Calculated properties

| formula | symmetry | case | method | work function Φ [eV] |
|---|---|---|---|---|
| (11-20)-oriented rhombohedral Hf2ZnC surface | R-3m | film thickness 9.7 Å | MS-B86bl | 3.1 |